Simulation summary

r2SCAN predicts that Cr5MnSi2 (chromium manganese silicide) (space group P-4m2) has an interband contribution to ε2 at 3 eV of 22 and an interband contribution to ε2 at 5 eV of 10.

r2SCAN predicts that intermetallic CaZn2GaAl (space group I-4m2) has an interband contribution to ε2 at 0.5 eV of 25, an interband contribution to ε2 at 0.75 eV of 24, an interband contribution to ε2 at 1 eV of 13, an interband contribution to ε2 at 1.25 eV of 13, an interband contribution to ε2 at 1.5 eV of 14 and an interband contribution to ε2 at 2 eV of 25.